When Mg3Pd5 (Pbam) is calculated with r²SCAN, the CIELAB lightness is 82, the a* coordinate in CIELAB color space is 0.00, the b* is 3 and the CIE 1976 a,b chroma is 3.